{"compound": "thermal Ir ALD on Ir(111) (Ir(acac)3 + (CH3)2NNH2)", "system": "doses: 10 Pa for 2 s then 100 Pa for 10 s, with 5 s purges, acac: acetylacetonate", "method": "a mean-field microkinetic model on rev-vdW-DF2 (worse than guessing on published processes)", "remark": "this model missed its lab check; the model has no sink for the precursor's carbon, so any that stays limits growth; no growth of Ir, with solid C favoured; that may be false, as this functional puts deposition too far uphill", "net per-cycle Ir growth at 100 °C [atoms/nm²]": 0.00, "net per-cycle Ir growth at 200 °C [atoms/nm²]": 0.00}
{"compound": "thermal ALD of IrSi on Si-terminated IrSi(011) (axes b < a < c) from IrF6, then SiH3Cl", "system": "doses: 10 Pa for 2 s then 100 Pa for 10 s, with 5 s purges", "method": "a mean-field microkinetic model on rev-vdW-DF2 (worse than guessing on published processes)", "remark": "this model missed its lab check; some by-products' volatility is assumed; saturation is unsure, as dense layers rebuild the surface; by-products leave only because the model's crowding weakens their binding; self-limited growth", "net per-cycle Ir growth at 200 °C [atoms/nm²]": 3.1, "net per-cycle Si growth at 200 °C [atoms/nm²]": 3.5}